Task: estimate the DFT (LDA) result for ZnAl2Se4 (I-42m).
Answer: electron effective mass 0.16 m_0

Task: estimate the SCAN result for ScYAl₂N₄ (P4/mmm).
Answer: electron effective mass 0.35 m_0

Q: What does rSCAN give for Bi₂ScIn₃N₆ (C2)?
A: The electron effective mass is 0.28 m_0.

Task: estimate the DFT (PBE) result for HfSi₃C₄ (P3m1) (at 20 GPa) (remark: doubtful).
Answer: electron effective mass 0.77 m_0

Task: estimate the r²SCAN+rVV10 result for Cd₂SnSiN₄ (Pc) (+3% shear strain between [010] and [001]).
Answer: electron effective mass 0.15 m_0

Task: estimate the SCAN result for ScBi₂AlO₆ (R3).
Answer: electron effective mass 0.55 m_0

Task: estimate the DFT (PBEsol) result for GaAlN₂ (Pmn2₁).
Answer: electron effective mass 0.24 m_0

Task: estimate the DFT (r2SCAN) result for ScYN2 (P3m1) (on the lattice of ScInN2).
Answer: electron effective mass 0.61 m_0

Q: What does DFT (PBE) give for Hf2ZrGeO8 (Amm2)?
A: The electron effective mass is 0.73 m_0.

Task: estimate the DFT (LDA) result for Ge₅Si (Imm2) (+0.75% biaxial strain in the (001) plane) (remark: doubtful).
Answer: electron effective mass 0.25 m_0

Q: What does DFT (PBEsol) give for LiNbO₃ (LN) (C2/m) (+1.6% uniaxial strain along [100]) (remark: doubtful)?
A: The electron effective mass is 2.42 m_0.

Q: What does DFT (PBE) give for InGaAl₂O₆ (R3) (-3% biaxial strain in the (10-10) plane)?
A: The electron effective mass is 0.29 m_0.

Task: estimate the PBEsol+D3 result for Ba₂OTe (P3m1).
Answer: electron effective mass 0.33 m_0

Task: estimate the rev-vdW-DF2 result for thortveitite-type indium germanate (C2/m).
Answer: electron effective mass 0.23 m_0

Task: estimate the rSCAN result for Tl3SbO3 (R3m).
Answer: electron effective mass 0.58 m_0

Task: estimate the BLYP result for HfGeO₄ (hafnium germanate) (P4̄m2).
Answer: electron effective mass 0.25 m_0

Q: What does DFT (PBEsol) give for HInO₂ (Pmn2₁) (+1.5% uniaxial strain along [001])?
A: The electron effective mass is 0.23 m_0.

Q: What does BLYP give for K2NiF4-type Sr₂ZrO₄ (remark: doubtful)?
A: The electron effective mass is 0.56 m_0.

Task: estimate the WC result for SnPtS₄ (P3̄m1).
Answer: electron effective mass 0.38 m_0

Task: estimate the r²SCAN+D3(BJ) result for a 2D sheet of BiSbSeTe₂.
Answer: electron effective mass 0.11 m_0

Task: estimate the DFT (LDA) result for KLaTi₂O₆ (P4/mmm) (-2% biaxial strain in the (001) plane).
Answer: electron effective mass 0.56 m_0

Q: What does PBE+D3(BJ) give for K₂SnBr₆ (potassium hexabromostannate) (P4/mnc)?
A: The electron effective mass is 0.45 m_0.

Task: estimate the PW91 result for Sr₂ZrSnO₆ (P4/m).
Answer: electron effective mass 0.42 m_0

Q: What does DFT (PBE) give for Zr₃Ge₃N₈ (C2)?
A: The electron effective mass is 0.75 m_0.